Computed values

Crystal, Space group, System, Method, Remark, Result
AgO3Pd, No. 65, -, r2SCAN, -, a-axis length 7.267 Å; unit-cell edge length b 10.45 Å; unit-cell edge length c 3.099 Å
L12 Pd3Ti, -, "Au_Ti, 1/8 substitution", r2SCAN, -, a-axis length 3.903 Å; average distance from the impurity site to the 12 nearest atoms 2.816 Å; ΔV_atom/V_atom 0.770 %
Fe4MnNiPt4, No. 99, "Au_Pt (site 3 of 4), Au doping level: 6.25%", r2SCAN, not the ground state, a-axis length 2.740 Å; unit-cell edge length c 18.18 Å; average distance from the impurity site to the 12 nearest atoms 2.735 Å; ΔV_atom/V_atom 0.364 %
F6Ni2Sr, No. 162, "Pt_Ni, 1/6 substitution", r2SCAN, -, a-axis length 5.346 Å; unit-cell edge length c 5.168 Å; average distance from the impurity site to the 6 nearest atoms 2.214 Å; ΔV_atom/V_atom 2.842 %
HfSeTe, P3m1, "Bi substituting for Se (site 1 of 4), 1 in 16", r²SCAN+D3(BJ), -, a-axis length 3.856 Å; unit-cell edge length c 26.13 Å; average distance from the impurity site to the 3 nearest atoms 2.997 Å; ΔV_atom/V_atom 0.293 %
calcite (calcium carbonate), -, "Si_C, 1/8 substitution", HSE06, -, a-axis length 5.057 Å; unit-cell edge length c 17.08 Å; average distance from the impurity site to the 3 nearest atoms 1.557 Å; ΔV_atom/V_atom 1.714 %
Ba3OSn, No. 74, "N_O, 1/6 substitution", r2SCAN, -, a-axis length 7.738 Å; unit-cell edge length b 10.96 Å; unit-cell edge length c 7.769 Å; average distance from the impurity site to the 6 nearest atoms 2.705 Å; ΔV_atom/V_atom 0.674 %
Al3As4In2Sb, No. 119, "Sn_As (site 2 of 2), 1/12 substitution", r2SCAN, -, a-axis length 4.210 Å; unit-cell edge length c 30.18 Å; average distance from the impurity site to the 4 nearest atoms 2.697 Å; ΔV_atom/V_atom 1.822 %
Mg5Zn3, No. 12, "Sn_Zn (next to 8 Mg and 4 Zn), 1/12 substitution", PBEsol, -, a-axis length 6.198 Å; unit-cell edge length b 6.189 Å; unit-cell edge length c 8.506 Å; average distance from the impurity site to the 12 nearest atoms 3.008 Å; ΔV_atom/V_atom 2.357 %
N2PSbTi4, No. 187, "Se_P, 1/4 substitution", r2SCAN, -, a-axis length 3.219 Å; unit-cell edge length c 11.96 Å; average distance from the impurity site to the 6 nearest atoms 2.570 Å; ΔV_atom/V_atom 0.842 %
cinnabar CdTe, P3121, "Se substituting for Te, 1 in 12", PBEsol, -, a-axis length 4.486 Å; unit-cell edge length c 10.23 Å; average distance from the impurity site to the 4 nearest atoms 2.688 Å; ΔV_atom/V_atom -1.549 %
SnGe8Si3, Pm, -, r2SCAN, -, a-axis length 6.969 Å; unit-cell edge length b 4.019 Å; unit-cell edge length c 9.844 Å
MgCu2SiSe3Te, Cm, -, r2SCAN, -, a-axis length 8.221 Å; unit-cell edge length b 8.181 Å; unit-cell edge length c 6.846 Å
B2FeRh5Sc2, No. 127, "Ta_Sc, 1/8 substitution", r2SCAN, -, a-axis length 9.201 Å; unit-cell edge length c 3.088 Å; average distance from the impurity site to the 15 nearest atoms 2.830 Å; ΔV_atom/V_atom -0.156 %
TaCo3, P63/mmc, -, r2SCAN, -, a-axis length 5.114 Å; unit-cell edge length c 4.115 Å
BaGeNi, No. 62, "In_Ge, 1/8 substitution", r2SCAN, -, a-axis length 5.994 Å; unit-cell edge length b 4.221 Å; unit-cell edge length c 12.16 Å; average distance from the impurity site to the 3 nearest atoms 2.512 Å; ΔV_atom/V_atom 1.617 %
LaCu2Sb2, Cmme, "Cd substituting for Sb (4-fold site), 1 in 12", r2SCAN, -, a-axis length 6.445 Å; unit-cell edge length b 6.451 Å; unit-cell edge length c 10.45 Å; average distance from the impurity site to the 4 nearest atoms 2.649 Å; ΔV_atom/V_atom -1.054 %
Ge2S9SeSn8, No. 1, -, PBEsol, -, a-axis length 3.999 Å; unit-cell edge length b 7.022 Å; unit-cell edge length c 16.61 Å
DyAgCu4, F-43m, "In substituting for Ag, 1 in 4", PBEsol, -, a-axis length 7.057 Å; average distance from the impurity site to the 16 nearest atoms 2.972 Å; ΔV_atom/V_atom 1.171 %
Ga3K, No. 22, -, r2SCAN, -, a-axis length 8.791 Å; unit-cell edge length b 8.842 Å; unit-cell edge length c 14.72 Å
Nb2IrPdSi2, Pmc21, -, r2SCAN, -, a-axis length 3.780 Å; unit-cell edge length b 7.355 Å; unit-cell edge length c 6.433 Å; crystallographic density D_x 10.04 g/cc; mean nearest-neighbour (NN) spacing 2.493 Å; smallest interatomic separation 2.390 Å
Ni3CuAl6, P3m1, "Au substituting for Cu, 1 in 4", r2SCAN, -, a-axis length 4.046 Å; unit-cell edge length c 9.819 Å; average distance from the impurity site to the 11 nearest atoms 2.648 Å; ΔV_atom/V_atom 1.280 %
strontium iodide, No. 61, "Cl_I (3-fold site), 1/16 substitution", HSE06, -, a-axis length 7.968 Å; unit-cell edge length b 15.48 Å; unit-cell edge length c 8.218 Å; average distance from the impurity site to the 3 nearest atoms 3.010 Å; ΔV_atom/V_atom -1.801 %
Ti2In, I4/mmm, "Ag substituting for In, 1 in 9", r2SCAN, -, a-axis length 3.279 Å; unit-cell edge length c 10.20 Å; average distance from the impurity site to the 14 nearest atoms 3.060 Å; ΔV_atom/V_atom -0.502 %
AgIn6Bi, P4/mmm, -, r2SCAN, -, a-axis length 4.876 Å; unit-cell edge length c 8.699 Å; crystallographic density D_x 8.075 g/cc; mean nearest-neighbour (NN) spacing 3.212 Å; mean bond length at the Ag site for 12-fold coordination 3.252 Å
1T-niobium disulfide, No. 164, "C_S, C doping level: 5.56%", r²SCAN+rVV10, -, a-axis length 3.384 Å; unit-cell edge length c 5.892 Å; average distance from the impurity site to the 3 nearest atoms 2.028 Å; ΔV_atom/V_atom 0.064 %
TaVMo, P4/nmm, -, r2SCAN, -, a-axis length 3.146 Å; unit-cell edge length c 9.471 Å; crystallographic density D_x 11.62 g/cc; mean nearest-neighbour (NN) spacing 2.681 Å; smallest interatomic separation 2.647 Å
As2Ga5P2Sb2Sn, No. 8, pair in the far arrangement, r2SCAN, -, a-axis length 11.49 Å; unit-cell edge length b 8.489 Å; unit-cell edge length c 13.62 Å; shortest Sn···Sn pair distance d_min 5.724 Å
AsHKNa, No. 156, -, PBEsol, -, a-axis length 5.079 Å; unit-cell edge length c 4.286 Å; crystallographic density D_x 2.394 g/cc; mean nearest-neighbour (NN) spacing 2.267 Å; avg. NN distance (As) 1.570 Å
GeHf2O8Sn, No. 6, "Cl_O (site 5 of 8), 1/16 substitution", r2SCAN, -, a-axis length 4.843 Å; unit-cell edge length b 3.157 Å; unit-cell edge length c 9.678 Å; average distance from the impurity site to the 3 nearest atoms 2.488 Å; ΔV_atom/V_atom 5.919 %
CoSTe, -, "P_S in a sheet, 1/12 substitution", r2SCAN, -, a-axis length 3.390 Å; geometric thickness (center to center of the outermost atoms) 2.831 Å; average distance from the impurity site to the 3 nearest atoms 2.168 Å; per-atom area change ΔA/A_0 1.514 %
B2NiTi2, No. 127, -, r2SCAN, -, a-axis length 5.504 Å; unit-cell edge length c 3.414 Å